First-principles data

copper zinc palladium oxide (CuZnPdO4) in Imma was studied in r2SCAN+U, where its avg. Bader vol. (Cu) equals 9.0 Å³, its avg. Bader vol. (Zn) equals 10.8 Å³, its avg. Bader vol. (Pd) equals 10.7 Å³ and its avg. Bader vol. (O) equals 11.4 Å³.

Within DFT (r2SCAN), CuAsP in P21/c is found to have a bulk modulus B0 of 87 GPa.

Within DFT (r2SCAN), lanthanum palladium platinum phosphide (La2Pd3PtP4) in P-4m2 is found to have an Im ε_inter at ħω = 0.5 eV of 53, an Im ε_inter at ħω = 0.75 eV of 44, an Im ε_inter at ħω = 1 eV of 35, an Im ε_inter at ħω = 1.25 eV of 18, an Im ε_inter at ħω = 1.5 eV of 12 and an Im ε_inter at ħω = 2 eV of 13.

potassium sodium gold arsenide (K3NaAu2As2) in Pm was studied in r2SCAN+rVV10, where its E_form equals -0.6 eV per atom.

intermetallic Ba2Pd4CuGa3 in P-4m2 was studied in DFT (r2SCAN), where its plasma frequency ωp equals 4.24 eV, its √⟨v_F²⟩ equals 5.34 ×10⁵ m/s, its ρ·λ equals 15.7 ×10⁻¹⁶ Ω m², its lowest plasma frequency ωp equals 3.05 eV, its plasma frequency along the direction where it is highest equals 4.72 eV and its ρ0λ along the best axis equals 12.8 ×10⁻¹⁶ Ω m².

AuInSn in F-43m was studied in DFT (r2SCAN), where its V/N equals 24 Å³ per atom.

intermetallic Ca2CuZn in R3m was studied in r2SCAN+rVV10, where its Ca 3d PDOS at EF (states/eV/Ca atom) equals 0.53, its Cu 3d PDOS at EF (states/eV/Cu atom) equals 0.061 and its Zn 3d PDOS at EF (states/eV/Zn atom) equals 0.006.

Within DFT (r2SCAN), intermetallic Zr5TiAl3 in P63/mcm is found to have a mean net atomic charge of Zr from Bader analysis of 0.69 e, a mean net atomic charge of Ti from Bader analysis of 0.52 e and a mean net atomic charge of Al from Bader analysis of -1.32 e.

intermetallic Cr3RhIr4 in I4/mmm was studied in DFT (r2SCAN), where its log-log slope of magnetic moment versus volume equals 1.67 and its bulk modulus B equals 256 GPa.

Within DFT (r2SCAN), silver scandium sulfide (AgSc2S4) in Fd-3m is found to have an Ag 4d PDOS at EF (states/eV/Ag atom) of 0.44, a Sc 3d PDOS at EF (states/eV/Sc atom) of 0.083 and a S 3p PDOS at EF (states/eV/S atom) of 0.55.

scandium rhodium indium silicide (Sc3RhIn3Si2) in P-62m was studied in DFT (r2SCAN), where its Im ε_inter at ħω = 0.5 eV equals 13, its Im ε_inter at ħω = 0.75 eV equals 9.8, its Im ε_inter at ħω = 1 eV equals 23, its Im ε_inter at ħω = 1.25 eV equals 20, its Im ε_inter at ħω = 1.5 eV equals 22 and its Im ε_inter at ħω = 2 eV equals 19.

sodium iron uranium nitride (Na4FeU3N8) in C2/m was studied in r2SCAN shifted to the HSE06 gap, where its calculated blueshift of the absorption onset from the bandgap equals 0.04 eV, its threshold energy for direct absorption of 10 per micrometer equals 2.40 eV, its direct absorption coefficient at 589 nm equals 1.2 per μm and its maximum theoretical PV efficiency for a 0.5-micrometer-thick absorber (direct absorption only) equals 24.4 %.